Formula; Symmetry; Case; Theory; Remark; Result
Zr-site Cr in free-standing 1T-ZrS2 single layer; -; -; hybrid DFT (HSE06); "a carrier spreads over the cell; such sites, shapes and spins missed their lab check"; "shortest Cr–S bond length, charge state 0 2.47 Å; QB(Cr) at q = 0 1.43 e"
2H-S2W; P63/mmc, No. 194; chromium-on-tungsten substitution (Cr_{W}); hybrid DFT (HSE06); -; "d_min(Cr–S), q = 0 2.32 Å; Cr off-site displacement, q = 0 0.01 Å; d_min(Cr–S), q = -1 2.31 Å; Cr off-site displacement, q = -1 0.11 Å"